rutile TiO2 in P42/mnm, Ru on Ti's site, charge +3, spin 1/2, about Cs symmetry, nucleus: Ti with 6 O at 1.88 to 2.14 Å, 3.68 Å from the atom with the most spin, mean of 4 alike
functional: DD-PBE0 on HSE06 geometries
remark: not checked against measurements; the sign means little, as η is near 1
⁴⁷Ti quadrupolar coupling constant: 24.1 MHz

ordered Ga0.5Al0.5Sb in P-4m2, #115, chlorine on the antimony site (Cl(Sb)), chemically ordered alloy
functional: HSE06
remark: a charge may not be stable; a further charge may be stable
lowest stable charge state q: -1 e

gaseous ScCl2(py), name: dichloro(pyridine)scandium
functional: ωB97M-V//ωB97X-D3(BJ)
remark: not checked against measurements
IP_ad: 5.81 eV

vanadium(III) nitride (VN) in P-6m2, #187, Pt dissolved, Δμi ≤ 0 and vacancy E_f ≥ 0 as the only bounds on the rich limits, no limits from other compounds
functional: r2SCAN
remark: not checked against measurements
equilibrium activation energy for diffusion by the interstitial mechanism, relative to its most stable site (V-rich limit): 8.78 eV
equilibrium activation energy for diffusion by the interstitial mechanism, relative to its most stable site (N-rich limit): 11.49 eV